fluorinated β-Ga2O3(010), with 2.9 terminal F and 8.7 bridging F per nm², band of the antisymmetric Ga-F stretch of F bonded to two Ga (mixed with the skeletal bend at Ga bonded to two F and three O; 4 modes per cell), 1.4 nm² surface cell
functional: r2SCAN+rVV10
remark: noisy force constants
k_∥ (Cartesian, interatomic, along the bond): 12.0 eV/Å²
fraction of the band's vibrational character from the assigned motion: 79 %